Simulation summary

With PET-MAD-S 1.6 (machine-learned potential), we obtain for Ga2B2N3P [Cm] a cell volume per atom of 10.2 Å³/atom.
With HSE06@PBE, we obtain for TaNb3N4 [Pmm2] (+1.5% uniaxial strain along [010]) a calculated electronic band gap of 0.97 eV.
With PBE+D3(BJ), we obtain for W3MoSe8 [Imm2] (remark: doubtful) an electron band mass of 0.49 m₀.
With GGA-PBEsol, we obtain for HfZrN2 [P4/nmm] (-2.4% biaxial strain in the (110) plane) a cell volume per atom of 11.1 Å³/atom.
With revPBE, we obtain for monoclinic AlNbO4 (+2.4% uniaxial strain parallel to [100]) an elastic strain energy of 4.146 meV atom⁻¹ and a uniaxial stress (tension positive) of 4.415 GPa.
With GGA-PBEsol, we obtain for a sheet of Mo2ReS5Se (remark: doubtful) an E_vac − EF of 4.02 eV.
With GGA-PBE, we obtain for Mg4STe3 [P-4m2] (remark: doubtful) an orientationally averaged effective hole mass (harmonic average) of 0.462 m₀.
With GGA-PBEsol, we obtain for Fe2CoPtNi4 [Pmm2] (+1.5% uniaxial strain parallel to [010]) a DOS near EF (about ±0.2 eV) of 0.683 states/eV per atom, a spin polarisation of the electronic states near the Fermi level of -52.19 %, a largest on-site spin moment of 2.884 Bohr magnetons, an elastic strain energy of 1.654 meV atom⁻¹ and a uniaxial stress (tension positive) of 3.227 GPa.